At the rMS-RPBEl level, A15 Nb$_3$Ir (+2.4% biaxial strain in the (111) plane) shows an average DOS within approximately ±0.2 eV of the Fermi level of 0.654 states/eV per atom, an E$_{strain}$ of 18.91 meV per atom and an avg. in-plane stress (+ = tension) of 7.526 GPa. According to TASK, Be$_2$Zn$_2$STe$_3$ (Pmm2) has a theoretical band gap of 2.76 eV. At the HSE06 hybrid DFT level, MnPd4Pt (C2/m) (+2% biaxial strain in the (001) plane) shows an average DOS within approximately ±0.4 eV of the Fermi level of 0.583 states/eV per atom, a spin polarization near the Fermi level of -33.92 % and a largest local spin magnetic moment μ$_{spin}$ of 4.496 μ_B. According to PET-OMat-S (machine-learned potential), CrRePt$_6$ (P4/mmm) has a Hill shear modulus of 87.51 GPa, an E$_{VRH}$ of 230.0 GPa, a C$_{11}$ of 297.1 GPa, a C$_{12}$ of 161.1 GPa, a C$_{13}$ of 165.9 GPa and a C$_{33}$ of 277.7 GPa. According to r2SCAN+D3(BJ), AuAlS$_2$ (P4$_2$/m) (remark: doubtful: it relaxed to a cell whose proportions differ from the given one's by over 8%) has a V/N of 25.1 Å³ per atom. According to MACE-MPA-0 (machine-learned potential), Pb$_3$SnHg$_2$Te$_6$ (Cmmm) has a Hill shear modulus of 15.06 GPa, an E$_{VRH}$ of 39.62 GPa, a Poisson's ratio (Voigt–Reuss–Hill average) of 0.316, a longitudinal wave speed c$_L$ in a polycrystal of 2.651 km/s, a transverse wave speed c$_T$ in a polycrystalline solid of 1.376 km/s and a Debye characteristic temperature from elastic data of 142.7 K. According to r2SCAN+rVV10, OsP$_4$ (C222$_1$) has a hole effective mass (harmonic mean over directions) of 0.362 m_0. At the PET-OMat-S (machine-learned potential) level, CsRbPtH4 (I-4m2) shows a formation enthalpy of -0.41 eV atom⁻¹.